Simulation summary

Rb2ScNpTe4 [P2/m] was studied in r2SCAN+rVV10, where its net magnetic moment μ equals 0.00 μB per atom. Tl2GaCrO6 [C2/m] was studied in r²SCAN, where its net magnetic moment μ equals 0.00 μB per atom. Rb2Cd3ScF12 [R-3m] was studied in r²SCAN, where its net magnetic moment μ equals 0.05 μB per atom. Zr3FeRu2 [P4/mmm] was studied in r²SCAN, where its net magnetic moment μ equals 0.00 μB per atom.